DFT results

compound	symmetry	functional	result
trigonal In$_2$Ti$_4$N$_3$	#164	r2SCAN meta-GGA	ρ$_{calc}$ 6.53 g/cc; formation energy with respect to competing phases 55 meV per atom; cohesive energy 5.56 eV per atom; electronic density of states at the Fermi level N(E$_F$) 0.45 per eV per atom
hexagonal YHfPd$_6$	#194	r2SCAN meta-GGA	bulk modulus K 165 GPa
Cs2SrSb4O12	R-3	r²SCAN+rVV10	magnetic moment per atom 0.0 μB per atom
CsPtGa4Si2	P4/mmm	r2SCAN meta-GGA	shear modulus of elasticity 22 GPa; elastic modulus (E) 56 GPa